{"compound": "BaSrSiS4", "space_group": "P21/m", "system": "(10-1) surface, ending in Sr over S", "method": "r2SCAN+rVV10", "surface energy [J/m2]": 0.42}
{"compound": "Ce-Pd-In compound CePdIn₄", "space_group": "Cmcm", "system": "(112) face, outermost layer In, subsurface Pd and CeIn₂", "method": "r2SCAN", "surface energy [J/m2]": 0.81}
{"compound": "silver magnesium indium selenide AgMg₂InSe₄", "space_group": "I-42m", "system": "(001) face, outermost layer half a layer of Mg, subsurface 2 Se", "method": "r2SCAN+rVV10", "surface energy [J/m2]": 0.80}
{"compound": "SiO₂ (010) surface", "space_group": "Ibam", "system": "outermost layer O, subsurface Si", "experiment": "SiO2 (phase not stated): mean surface energy = 0.307 J/m² (silica)", "method": "r2SCAN", "surface energy [J/m2]": 2.41}
{"compound": "Tb4N2Se3", "space_group": "C2/m", "system": "(001) surface, ending in half a plane of Se over Tb", "method": "r2SCAN", "surface energy [J/m2]": 0.81}
{"compound": "NaAlGe", "space_group": "P4/nmm", "system": "(001) surface, ending in Na over Ge", "method": "r2SCAN", "surface energy [J/m2]": 0.26}
{"compound": "yttrium silicide Y₅Si₄", "space_group": "Pnma", "system": "(001) face, outermost layer 4 Y, subsurface Si", "method": "r2SCAN", "surface energy [J/m2]": 1.35}
{"compound": "Sm-Co-Ga compound SmCoGa₅", "space_group": "P4/mmm", "system": "(101) face, outermost layer half a layer of Sm, subsurface Ga", "method": "r2SCAN", "surface energy [J/m2]": 1.35}
{"compound": "ZnNi₂O₃(O₂)", "space_group": "C2/m", "system": "(001) face, outermost layer NiO, subsurface O", "method": "r2SCAN", "surface energy [J/m2]": 0.78}
{"compound": "Eu(BH₄)₂ (001) surface", "space_group": "Pbcn", "system": "outermost layer H, subsurface H", "method": "r2SCAN", "surface energy [J/m2]": 0.16}
{"compound": "NaCl-type DySb (110) surface", "system": "outermost layer DySb, subsurface DySb", "method": "r2SCAN+rVV10", "surface energy [J/m2]": 1.35}
{"compound": "sodium arsenide Na₃As", "space_group": "P6₃/mmc", "system": "(0001) face, outermost layer Na, subsurface NaAs", "method": "r2SCAN", "surface energy [J/m2]": 0.35}